Simulation summary

HSE06 run on chalcopyrite-type CuN2P, vanadium on the phosphorus site, 1 out of 10 finished: substitution energy E_sub = -0.71 eV
PBEsol run on Au3Pd4Ti (C2/m), Cu(Au) (next to 4 Au and 8 Pd), 1 out of 12 finished: substitution energy E_sub = 0.12 eV
r2SCAN run on Pt2Si (I4/mmm), Li substituting for Pt, 1 in 32 finished: substitution energy E_sub = 0.68 eV
r²SCAN+rVV10 run on Cl2LiRb (Cmcm), S(Cl) (4-fold site), 1 out of 24 finished: substitution energy E_sub = 3.26 eV